crystal	space group	case	method	remark	result
BaAl2Te4	#125	V(Te), optimal growth conditions for forming the defect	r2SCAN+rVV10 with HSE06 band edges	further charges may be stable	defect formation energy E^f for a mid-gap Fermi level 1.80 eV
La2NiO4	#64	lanthanum–nickel anti-site defect pair, charge: 0	r2SCAN+U	ends as another defect, in which an exchanged atom lies far from the site that it was given	close anti-site pair energy 4.30 eV
theta-aluminium oxide	-	V(O)–N(O)	HSE06	-	metastable charge-state transition level (+/0) referenced to the VBM 4.11 eV; metastable donor ionization energy (+/0) 2.46 eV; metastable acceptor ionization energy (0/-) 3.83 eV; metastable charge-state transition level (0/-) under the CBM 2.74 eV
4H-carborundum	#186	C(i)–Ge(Si)	HSE06	-	pairing energy (Ge(Si)^× + C(i)^•• ⇌ (Ge(Si)-C(i))^••, energy cost of separating the pair) -0.10 eV; pairing energy (Ge(Si)^× + C(i)^• ⇌ (Ge(Si)-C(i))^•, energy cost of separating the pair) -0.18 eV; pairing energy (Ge(Si)^× + C(i)^× ⇌ (Ge(Si)-C(i))^×, energy cost of separating the pair) -0.28 eV; pairing energy (Ge(Si)^× + C(i)′ ⇌ (Ge(Si)-C(i))′, energy cost of separating the pair) -0.13 eV; pairing energy (Ge(Si)^× + C(i)′′ ⇌ (Ge(Si)-C(i))′′, energy cost of separating the pair) -0.20 eV
magnesium heptaboride	#74	(110) face, a half layer of B termination above B	r2SCAN	-	WF 4.22 eV
BiAuOTe	#129	(102) face, AuO termination above Te	r2SCAN	-	average surface stress (fxx + fyy)/2 (positive in tension) 0.1 N/m
CrNiAs2	#58	(010) face, 2 As termination above Cr2Ni	r2SCAN	-	WF 4.94 eV
BaAlSiH	#156	(10-10) face, AlH termination above Si and, on the other side, Ba termination above Si	r2SCAN	-	mean surface excess energy per unit area 0.93 J/m2; offset of the empty surface band minimum below the bulk CBM 0.20 eV; average isotropic surface stress (positive = tensile) 1.2 N/m
SrCu3O4	P4/mmm	(100) surface, ending in half a plane of SrCu over 2 O	r2SCAN	-	E_surf 1.18 J/m2
LiGaSi2O6 clinopyroxene	#15	V(O), 8f (0.13, 0.26, 0.67)	DD-RSH-CAM	further charges may be stable; The perfect crystal gains by a distortion that a defect or a carrier set off in another calculation, so it is probably unstable at 0 K, and these numbers are for the undistorted form	charge-state transition level (2+/0) referenced to the VBM 5.38 eV; charge-state transition level (2+/0) under the CBM 3.44 eV
CuInSeS	#9	N(Se), optimal growth conditions for forming the defect	r2SCAN with HSE06 band edges	-	formation energy in the 0 charge state with the Fermi level at the valence band maximum 3.29 eV; formation energy in the -1 charge state with the Fermi level at the valence band maximum 3.34 eV
BiInTe2	#160	Pb(Bi), optimal growth conditions for forming the defect	r2SCAN+rVV10 with HSE06 band edges	The perfect crystal gains by a distortion that a defect or a carrier set off in another calculation, so it is probably unstable at 0 K, and these numbers are for the undistorted form	formation energy in the 0 charge state with the Fermi level at the valence band maximum -0.08 eV; formation energy in the -1 charge state with the Fermi level at the valence band maximum -0.08 eV
Nb2PdSe2S4	C2/m	(20-1) surface, ending in S over Se	r2SCAN+rVV10	-	energy per unit area to cleave the crystal 24.6 meV Å⁻²; average surface stress (fxx + fyy)/2 (positive in tension) 0.1 N/m
Y2Hf2N3	C2/m	N migration by the vacancy mechanism, path: the easiest that leads in all three directions	r2SCAN on a learned potential's paths	-	migration energy for three-dimensional diffusion 3.52 eV
GaAl7N8	Cm	Er on Ga's site	r2SCAN with HSE06 band edges	-	number of unpaired electrons outside 4f shells in charge state +1 1; number of unpaired electrons outside 4f shells in charge state 0 0.00
CoPd3Cu2	#123	(100) face, a half layer of CoCu2 termination above 3 Pd	r2SCAN	-	outward displacement of the outermost Co atoms relative to the slab centre -0.27 Å; outward displacement of the outermost Cu atoms relative to the slab centre -0.13 Å